Task: estimate the r²SCAN+U result for Ca₂Mo₃O₈ (space group #2).
Answer: hole effective mass at 6° from the b axis 1.3 m₀, hole eff. mass (6° from a) 5.2 m₀ and hole effective mass at 4 degrees from the direction perpendicular to the ab plane 10 m₀

Q: What does r2SCAN give for Ca3C3Se (space group Cmmm)?
A: The d_NN(C–C) is 1.32 angstrom, the minimum Ca–C interatomic distance is 2.39 angstrom and the minimum Ca–Se interatomic distance is 2.77 angstrom.

Q: What does r2SCAN give for SrCa₂YPd (space group #123)?
A: The cell volume per atom is 36.7 Å^3/atom.

Q: What does r2SCAN give for K₂TeF₆ (space group #136)?
A: The conduction-band effective mass is 6.00 m₀.

Task: estimate the r2SCAN result for BaNiIr2 (space group R-3m).
Answer: G 42.5 GPa, modulus of elasticity 112 GPa, Poisson's ratio ν 0.32, density ρ 10.5 g/cc, inverse volume compressibility 95.0 GPa and A^U 8.0

Q: What does r2SCAN give for Na₃RhH₆ (space group #62)?
A: The effective hole mass parallel to b is 34 m₀.

Q: What does r2SCAN give for CsGdW2O8 (space group P-3m1)?
A: The abs(C_Q) for Gd is 223 MHz, the highest NQR transition frequency for Gd is 112 MHz, the W-site V_zz is 3.14 ×10²¹ V/m² and the EFG asymmetry parameter η at the W site is 0.00.

Task: estimate the r2SCAN result for SrCa₂NpN₄ (space group #74).
Answer: conduction-band effective mass 6.20 m₀